Computed values

[RPA@PBEsol//r²SCAN+rVV10] Si0.5Ge0.5(100)-(2×1) bearing one H on each dimer atom, following adsorption of 2.4 HCl per square nanometre, reaction HCl(g) → HCl(surface, split or whole), 1.23 nm² cell (remark: r2SCAN+rVV10 missed its lab check on metals; a rebuilt layer, which a real surface needn't reach; one random arrangement of the alloy): average ΔE of reaction over the coverage range from zero to the present coverage = -0.85 eV